Compound  Case  Functional  Remark  Electric quadrupole coupling constant C_Q of the O-17 nucleus [MHz]  EFG tensor asymmetry
indium zinc oxide (amorphous, 1 In per 3 Zn)  O atom (neighbours In at 2.08 Å (which has 5 O), Zn at 2.12 Å (5 O), Zn at 2.15 Å (4 O), In at 2.21 Å (5 O); 2.87 Å from the defect) at an O vacancy (charge +2; the missing O was bonded to 2 In and 2 Zn; nearest metals In at 1.6 Å, Zn at 2.8 Å, In at 2.8 Å, Zn at 3.2 Å and Zn at 3.2 Å)  LAK on r²SCAN geometries  such values missed their lab check; a learned potential made the glass; includes a lasting rearrangement of the glass  -3.08  0.80